Simulation summary

According to r2SCAN, a Zn atom (bonded to 5 O; 3.84 Å from the defect) at an O vacancy holding one H (charge +1; as H on metal; the missing O was bonded to 1 In, 1 Ga and 2 Zn; nearest metals Zn at 1.7 Å, Zn at 1.8 Å, Ga at 2.1 Å, In at 3.0 Å and Zn at 3.2 Å) in a-InGaZnO$_{4}$ (cooling rate 3 K/ps) (remark: not checked against measurements; a learned potential made the glass; includes a lasting rearrangement of the glass; without the cell's charged background, about 0.2 eV higher per unit of positive charge; with the core hole its sign may differ) has a Zn 1s XPS binding energy shift (initial-state approximation) referenced to the mean of all Zn sites in the defect-free film of 0.12 eV and a Zn 1s binding energy shift without final-state effects, relative to the same atom in the absence of the defect of -0.06 eV.